Simulation summary

anatase TiO2 with 3 V for Ti and 1 Li for Ti in 16 formula units, lowest arrangement found, stress-free, space group P1, the ideal anatase cell's axes a ≤ b
functional: PBEsol
remark: not checked against measurements; the cell is polar, so this may be a frozen ferroelectric's response; includes local shifts around the defects
formal-charge ionic polarization: 8.7 μC cm⁻²

8-formula-unit perovskite BaTiO3 cell containing 1 Mg and 1 W in place of Ti atoms, zero-stress geometry with Cm symmetry, lowest-energy atomic arrangement found, axes chosen so that apc ≤ bpc ≤ cpc
functional: r2SCAN+rVV10
remark: not checked against measurements; the cell is polar, so this may be a frozen ferroelectric's response; includes local shifts around the defects
formal-charge ionic polarization: 16.8 μC cm⁻²

rutile TiO2 with 2 Sc for Ti and 1 O vacancy in 8 formula units, lowest arrangement found, (101) film clamped to the lattice of MoO2, space group P1, the ideal rutile cell's axes
functional: LDA
remark: not checked against measurements; the film keeps a shear from its dopants' order; undoped rutile TiO2 comes out much too soft; includes local shifts around the defects
formal-charge ionic polarization: 7.4 μC cm⁻²

(Ca, Hf) co-substituted perovskite BaTiO3 (1 Ca on Ba sites and 1 Hf on Ti sites per 8 formula units), single SQS realization in space group R3m, no external stress, a ≤ b ≤ c in the pseudocubic frame
functional: LDA
remark: not checked against measurements; the cell is polar, so this may be a frozen ferroelectric's response; includes local shifts around the defects
formal-charge ionic polarization: 21.0 μC cm⁻²

K/Nb co-doped perovskite BaTiO3 (1 K_Ba + 1 Nb_Ti per 8 f.u.), single SQS, zero stress, space group Cm, pseudocubic a ≤ b ≤ c
functional: PBEsol
remark: not checked against measurements; the cell is polar, so this may be a frozen ferroelectric's response; includes local shifts around the defects
formal-charge ionic polarization: 21.4 μC cm⁻²